Simulation summary

## (101)-oriented alpha-cristobalite SiO2 with 4.9 Q3 Si-OH surface sites per nm², band of the bend of CH bonded to two C and Hf (mixed with the C-C stretch of CH bonded to two C and Hf; the 3rd highest in wavenumber of 6 such; 2 modes per cell) at the reacting site after the step O-Hf(C5H5)(NMe2)2* → O-HfH(C5H5)(NMe2)* + MeN=CH2 (earlier: HfCp(NMe2)3 binds at O-H and loses NMe2 as HNMe2), cell area 1.6 nm²
r2SCAN+rVV10 results
remark: not checked against measurements; the product may have lower forms
infrared band strength per cell for out-of-plane polarisation: 4.9 km/mol

## clean Si(111)-2×2 with adatoms, band of the rock of SiH3 bonded to Si (2 modes per cell) at the reacting site after the step SiH4(g) → SiH3* + H* (at an adatom and the nearest rest atom (bare Si and bare Si)), 1.5 nm² cell
PBEsol results
remark: not checked against measurements; the product may have lower forms; rough, from few k-points
in-plane infrared intensity I_x + I_y per cell: 0.3 km/mol

## Ge(100)-(2×1), with one OH and one H on each dimer, and every OH on the same side of the row, band of the rock of CH3 bonded to N (the 3rd highest in wavenumber of 3 such; 6 modes per cell) at the reacting site after the step O-H* + Hf(NMe2)4 → O-Hf(NMe2)3* + HNMe2, 1.3 nm² cell
r2SCAN+rVV10 results
remark: not checked against measurements; this method's intensities are noisy on Si and Ge, and weak ones by twofold or more; the product may have lower forms
infrared band strength per cell for out-of-plane polarisation: 7.4 km/mol

## a-Si3N4 with NH2 and NH surface densities of 4.3 and 4.3 nm⁻², band of the symmetric N-H stretch of NH2 bonded to Si (3 modes per cell), cell area 1.2 nm²
PBEsol results
remark: not checked against measurements; one small patch, and a learned potential made the glass; rough, from few k-points
in-plane infrared intensity I_x + I_y per cell: 18 km/mol